Computed values

Calculations on Mg on Al's site next to interstitial H in rhombohedral LaAlO3 (R-3c) (charge 0, C1 symmetry, atom: the defect's H, with 1 O, 1 Mg and 2 La as neighbours) with DFT (r2SCAN) (remark: may depend on the cell's size and k-points) yield a single-atom spring constant k_max along the stiffest direction with all other atoms clamped of 34.4 eV/Å², an intermediate principal value of the onsite force-constant tensor Φii (all other atoms clamped) of 5.98 eV/Å², a smallest eigenvalue of the on-site force-constant matrix with all other atoms held fixed of 4.87 eV/Å² and a harmonic zero-point energy difference (H minus D) of 97 meV.
With DFT (r2SCAN), we obtain for the germanium–hydrogen complex (Ge_La–Hᵢ) in hexagonal lanthanum oxide (charge +2, C1 symmetry, atom: the defect's H, with 1 O and 3 La as neighbours) a single-atom spring constant k_max along the stiffest direction with all other atoms clamped of 43.9 eV/Å², an intermediate principal value of the onsite force-constant tensor Φii (all other atoms clamped) of 2.54 eV/Å², a smallest eigenvalue of the on-site force-constant matrix with all other atoms held fixed of 1.85 eV/Å² and a harmonic zero-point energy difference (H minus D) of 88 meV.
With DFT (r2SCAN), we obtain for the silicon–yttrium complex (Si_Hf–Y_Hf) in zircon-type hafnium silicate (charge -2, C1 symmetry, atom: the defect's Si, with 3 O as neighbours) a single-atom spring constant k_max along the stiffest direction with all other atoms clamped of 25.0 eV/Å², an intermediate principal value of the onsite force-constant tensor Φii (all other atoms clamped) of 18.6 eV/Å² and a smallest eigenvalue of the on-site force-constant matrix with all other atoms held fixed of 15.0 eV/Å².
Calculations on B on Ga's site next to Li on Ga's site in wurtzite GaN (P63mc) (charge -1, C1 symmetry, atom: the defect's Li, with 3 N as neighbours) with DFT (r2SCAN) yield a single-atom spring constant k_max along the stiffest direction with all other atoms clamped of 7.01 eV/Å², an intermediate principal value of the onsite force-constant tensor Φii (all other atoms clamped) of 6.72 eV/Å² and a smallest eigenvalue of the on-site force-constant matrix with all other atoms held fixed of 2.77 eV/Å².
With DFT (r2SCAN), we obtain for the beryllium–chlorine complex (Be_Ga–Cl_O) in β-gallium oxide (charge +2, at a 4-fold site of Ga and a 3-fold site of O, C1 symmetry, atom: the defect's Cl, with 1 O, 1 Be and 1 Ga as neighbours) (remark: the ground state's spin is unsure) a single-atom spring constant k_max along the stiffest direction with all other atoms clamped of 22.0 eV/Å², an intermediate principal value of the onsite force-constant tensor Φii (all other atoms clamped) of 10.8 eV/Å² and a smallest eigenvalue of the on-site force-constant matrix with all other atoms held fixed of 6.57 eV/Å².
Calculations on Al on Ti's site next to N on O's site in anatase TiO2 (I41/amd) (charge +4, C1 symmetry, atom: the defect's N, with 2 O and 1 Ti as neighbours) with DFT (r2SCAN) (remark: the structure may be metastable in r2SCAN) yield a single-atom spring constant k_max along the stiffest direction with all other atoms clamped of 56.6 eV/Å², an intermediate principal value of the onsite force-constant tensor Φii (all other atoms clamped) of 51.5 eV/Å² and a smallest eigenvalue of the on-site force-constant matrix with all other atoms held fixed of 4.79 eV/Å².
With DFT (r2SCAN), we obtain for the vacancy–hydrogen complex (v_Al–Hᵢ) in zinc-blende aluminum arsenide (F4̄3m, cubic) (charge -2, C3v symmetry, atom: the defect's H, with 1 As as neighbours) a single-atom spring constant k_max along the stiffest direction with all other atoms clamped of 17.2 eV/Å², an intermediate principal value of the onsite force-constant tensor Φii (all other atoms clamped) of 0.99 eV/Å², a smallest eigenvalue of the on-site force-constant matrix with all other atoms held fixed of 0.98 eV/Å² and a harmonic zero-point energy difference (H minus D) of 57 meV.
With DFT (r2SCAN), we obtain for the carbon–calcium complex (C_O–Ca_Zr) in monoclinic zirconia (P2₁/c, monoclinic) (charge -2, at a 3-fold site of O, C1 symmetry, atom: the defect's C, with 1 O and 3 Zr as neighbours) a single-atom spring constant k_max along the stiffest direction with all other atoms clamped of 23.2 eV/Å², an intermediate principal value of the onsite force-constant tensor Φii (all other atoms clamped) of 9.22 eV/Å² and a smallest eigenvalue of the on-site force-constant matrix with all other atoms held fixed of 8.80 eV/Å².
With DFT (r2SCAN), we obtain for C on Si's site next to O on C's site in 3C-SiC (F-43m) (3C polytype, charge +2, C3v symmetry, atom: the defect's C, with 3 C as neighbours) a single-atom spring constant k_max along the stiffest direction with all other atoms clamped of 30.9 eV/Å², an intermediate principal value of the onsite force-constant tensor Φii (all other atoms clamped) of 30.8 eV/Å² and a smallest eigenvalue of the on-site force-constant matrix with all other atoms held fixed of 21.8 eV/Å².
Calculations on the phosphorus–vacancy complex (P_Te–v_Te) in cubic cadmium telluride (charge +1, Cs symmetry, atom: the defect's P, with 4 Cd as neighbours) with DFT (r2SCAN) yield a single-atom spring constant k_max along the stiffest direction with all other atoms clamped of 11.3 eV/Å², an intermediate principal value of the onsite force-constant tensor Φii (all other atoms clamped) of 9.91 eV/Å² and a smallest eigenvalue of the on-site force-constant matrix with all other atoms held fixed of 7.58 eV/Å².
With DFT (r2SCAN), we obtain for N on O's site next to N on O's site in cubic Y2O3 (Ia-3) (charge +3, C1 symmetry, atom: one of the defect's two N, with 1 N and 3 Y as neighbours) a single-atom spring constant k_max along the stiffest direction with all other atoms clamped of 91.4 eV/Å², an intermediate principal value of the onsite force-constant tensor Φii (all other atoms clamped) of 6.24 eV/Å² and a smallest eigenvalue of the on-site force-constant matrix with all other atoms held fixed of 1.29 eV/Å².
With DFT (r2SCAN), we obtain for O on Se's site next to interstitial H in 2H-WSe2 (P63/mmc) (2H polytype, at the measured lattice, charge +1, C3v symmetry, atom: the defect's H, with 1 O as neighbours) a single-atom spring constant k_max along the stiffest direction with all other atoms clamped of 45.8 eV/Å², an intermediate principal value of the onsite force-constant tensor Φii (all other atoms clamped) of 2.15 eV/Å², a smallest eigenvalue of the on-site force-constant matrix with all other atoms held fixed of 2.14 eV/Å² and a harmonic zero-point energy difference (H minus D) of 89 meV.
Calculations on the carbon–sulfur complex (C_Ge–S_Ge) in diamond-cubic germanium (Fd3̄m, cubic) (at the measured lattice, charge +1, C3v symmetry, atom: the defect's S, with 3 Ge as neighbours) with DFT (r2SCAN) yield a single-atom spring constant k_max along the stiffest direction with all other atoms clamped of 7.39 eV/Å², an intermediate principal value of the onsite force-constant tensor Φii (all other atoms clamped) of 7.38 eV/Å² and a smallest eigenvalue of the on-site force-constant matrix with all other atoms held fixed of 4.40 eV/Å².
With DFT (r2SCAN), we obtain for the boron–germanium complex (B_C–Ge_C) in diamond (carbon) (charge 0, C3v symmetry, atom: the defect's B, with 3 C and 1 Ge as neighbours) a single-atom spring constant k_max along the stiffest direction with all other atoms clamped of 42.8 eV/Å², an intermediate principal value of the onsite force-constant tensor Φii (all other atoms clamped) of 42.2 eV/Å² and a smallest eigenvalue of the on-site force-constant matrix with all other atoms held fixed of 39.9 eV/Å².
With DFT (r2SCAN), we obtain for the carbon–carbon complex (C_S–C_S) in molybdenite (molybdenum disulfide) (P6₃/mmc, hexagonal) (2H polytype, at the measured lattice, charge -2, D3h symmetry, atom: one of the defect's two C, with 1 C and 3 Mo as neighbours) a single-atom spring constant k_max along the stiffest direction with all other atoms clamped of 20.2 eV/Å², an intermediate principal value of the onsite force-constant tensor Φii (all other atoms clamped) of 20.1 eV/Å² and a smallest eigenvalue of the on-site force-constant matrix with all other atoms held fixed of 14.5 eV/Å².
Calculations on Mg on B's site next to interstitial H in h-BN (P63/mmc) (at the measured lattice, charge +1, C1 but nearly Cs symmetry, atom: the defect's H, with 1 N and 1 Mg as neighbours) with DFT (r2SCAN) yield a single-atom spring constant k_max along the stiffest direction with all other atoms clamped of 40.9 eV/Å², an intermediate principal value of the onsite force-constant tensor Φii (all other atoms clamped) of 5.25 eV/Å², a smallest eigenvalue of the on-site force-constant matrix with all other atoms held fixed of 3.26 eV/Å² and a harmonic zero-point energy difference (H minus D) of 96 meV.
With DFT (r2SCAN), we obtain for the carbon–carbon complex (C_O–C_O) in o-hafnium oxide (Pca2₁, orthorhombic) (charge +4, at a 4-fold site of O, C1 symmetry, atom: the other of the defect's two C, with 1 C, 4 Hf and 4 O as neighbours) a single-atom spring constant k_max along the stiffest direction with all other atoms clamped of 56.5 eV/Å², an intermediate principal value of the onsite force-constant tensor Φii (all other atoms clamped) of 22.6 eV/Å² and a smallest eigenvalue of the on-site force-constant matrix with all other atoms held fixed of 8.12 eV/Å².
With DFT (r2SCAN), we obtain for C on As's site next to interstitial H in CuAu-I ordered InGaAs2 (P-4m2) (In and Ga in alternate (001) planes (the real alloy is mostly random), charge 0, Cs symmetry, atom: the defect's C, with 1 H, 1 Ga and 2 In as neighbours) (remark: the structure may be metastable in r2SCAN) a single-atom spring constant k_max along the stiffest direction with all other atoms clamped of 32.7 eV/Å², an intermediate principal value of the onsite force-constant tensor Φii (all other atoms clamped) of 15.4 eV/Å² and a smallest eigenvalue of the on-site force-constant matrix with all other atoms held fixed of 13.5 eV/Å².
With DFT (r2SCAN), we obtain for the silicon–oxygen complex (Si_In–Oᵢ) in bixbyite indium oxide (charge -1, C1 symmetry, atom: the defect's O, with 1 Si, 3 In and 6 O as neighbours) (remark: further local modes may be missing) a single-atom spring constant k_max along the stiffest direction with all other atoms clamped of 41.8 eV/Å², an intermediate principal value of the onsite force-constant tensor Φii (all other atoms clamped) of 14.5 eV/Å² and a smallest eigenvalue of the on-site force-constant matrix with all other atoms held fixed of 8.18 eV/Å².
With DFT (r2SCAN), we obtain for the boron–hydrogen complex (B_In–Hᵢ) in zinc-blende indium phosphide (F4̄3m, cubic) (charge +1, C3v symmetry, atom: the defect's B, with 3 P and 1 H as neighbours) a single-atom spring constant k_max along the stiffest direction with all other atoms clamped of 13.9 eV/Å², an intermediate principal value of the onsite force-constant tensor Φii (all other atoms clamped) of 13.9 eV/Å² and a smallest eigenvalue of the on-site force-constant matrix with all other atoms held fixed of 5.73 eV/Å².
Calculations on Cl on Te's site in ZnTe (F-43m) (charge +1, C3v symmetry, atom: the defect's Cl, with 3 Zn as neighbours) with DFT (r2SCAN) yield a single-atom spring constant k_max along the stiffest direction with all other atoms clamped of 2.00 eV/Å², an intermediate principal value of the onsite force-constant tensor Φii (all other atoms clamped) of 1.97 eV/Å² and a smallest eigenvalue of the on-site force-constant matrix with all other atoms held fixed of 1.46 eV/Å².
Calculations on the boron–sulfur complex (B_Al–S_N) in 2H-aluminum nitride (charge +1, Cs symmetry, atom: the defect's B, with 3 N and 1 S as neighbours) with DFT (r2SCAN) yield a single-atom spring constant k_max along the stiffest direction with all other atoms clamped of 18.6 eV/Å², an intermediate principal value of the onsite force-constant tensor Φii (all other atoms clamped) of 18.6 eV/Å² and a smallest eigenvalue of the on-site force-constant matrix with all other atoms held fixed of 15.1 eV/Å².